Simulation summary

With r2SCAN+D4, we obtain for Sb5Te (C2/m, #12) a ΔHf of 0.0 eV per atom.